DFT results

Within DFT (PBEsol), Al3GaO4 in C2 is found to have a bulk elastic modulus of 100 GPa.

LaFI2 in #194 was studied in PET-MAD-S 1.6+D3(BJ) (machine-learned potential), where its bulk elastic modulus equals 25 GPa.

Within MACE-MPA-0 (machine-learned potential), CdNaKO2 in #12 is found to have a bulk elastic modulus of 36 GPa.

Ta2NbRh in P4/mmm was studied in DFT (PBEsol), where its bulk elastic modulus equals 229 GPa.

AgRb3Te in #176 was studied in SevenNet-l3i5 (machine-learned potential), where its bulk elastic modulus equals 16 GPa.

Ti3NbC2N2 in P4mm was studied in DFT (PBEsol), where its bulk elastic modulus equals 295 GPa.

Within MACE-MPA-0 (machine-learned potential), BiAuO4 in #82 (remark: doubtful: it relaxed to a cell whose proportions differ from the given one's by over 8%) is found to have a bulk elastic modulus of 28 GPa.

Within DFT (PBEsol), rock-salt PbTe in #225 is found to have a bulk elastic modulus of 45 GPa. In the lab, it shows a bulk modulus of 38.9 GPa (6-coordinated).

Ba2Ag5BiSe5S in Cm was studied in PET-MAD-S 1.6+D3(BJ) (machine-learned potential), where its bulk elastic modulus equals 51 GPa.

Within MACE-MPA-0 (machine-learned potential), Zn5Cd2BeS8 in #160 is found to have a bulk elastic modulus of 66 GPa.

Within MACE-MPA-0 (machine-learned potential), CrTiNa2Se4 in #10 is found to have a bulk elastic modulus of 44 GPa.

Al2In2P3Sb in #25 was studied in DFT (PBEsol), where its bulk elastic modulus equals 68 GPa.

Within MACE-MPA-0 (machine-learned potential), Ca5SrGe2O2 in #139 is found to have a bulk elastic modulus of 64 GPa.

ZrSc2CdO in #123 was studied in DFT-LDA, where its bulk elastic modulus equals 131 GPa.

Within DFT (PBEsol), CaPb4Te5 in #139 is found to have a bulk elastic modulus of 44 GPa.

InTl2Sc6S3 in #12 was studied in MACE-MPA-0 (machine-learned potential), where its bulk elastic modulus equals 72 GPa.

TiMo2Al9 in Fmmm was studied in DFT (PBEsol), where its bulk elastic modulus equals 135 GPa.

Al2SrC2 in #164 was studied in DFT (PBEsol), where its bulk elastic modulus equals 121 GPa.

Within DFT (PBEsol), SnCu4GeS6 in #8 is found to have a bulk elastic modulus of 82 GPa.

Within PET-MAD-S 1.6 (machine-learned potential), YTiSb in P4/nmm is found to have a bulk elastic modulus of 77 GPa.

RuV7 in #229 was studied in MACE-MPA-0 (machine-learned potential), where its bulk elastic modulus equals 207 GPa.

Within CAM-B3LYP+SOC, HfNa2TeO6 in #148 is found to have a bulk elastic modulus of 154 GPa.

Within PET-OMat-S (machine-learned potential), Pt2Ir2Ba4C3N in #69 is found to have a bulk elastic modulus of 87 GPa.

SrGe2Te3 in P-3m1 was studied in rev-vdW-DF2, where its bulk elastic modulus equals 45 GPa.